TiRu2Al (1 1 0) [P4/mmm], thickness t = 6.4 Å
functional: DFT-LDA
work function: 4.90 eV

Zr2Nb2CN3 [R3m], (11-20) surface, 7.9 Å film
functional: r2SCAN+D3(BJ)-ATM
work function: 3.16 eV

SrAgAl2Si (1 0 0) [Imm2], thickness t = 8.4 Å
functional: r2SCAN+SOC
work function: 3.71 eV

ThAsS (1 0 0) [P4/nmm], thickness t = 4.0 Å
functional: TM
work function: 4.75 eV